Simulation summary

C12H21NO3S (space group P21) / r2SCAN with spin–orbit coupling / magnitude of the valence-band spin splitting 0.00 meV / energy separation of the spin-split conduction bands 0.00 meV
NbF5 (space group Pmc21) / r2SCAN with spin–orbit coupling / magnitude of the valence-band spin splitting 4 meV / energy separation of the spin-split conduction bands 0.00 meV
cubic NaClO3 / r2SCAN with spin–orbit coupling / magnitude of the valence-band spin splitting 3 meV / energy separation of the spin-split conduction bands 13 meV
C5H5N3OS (space group P21/c) / r2SCAN with spin–orbit coupling / magnitude of the valence-band spin splitting 0.00 meV / coefficient α of the SOC-induced valence-band spin splitting 0.00 eV Å / energy separation of the spin-split conduction bands 0.00 meV / k-linear conduction-band spin-splitting coefficient 0.00 eV Å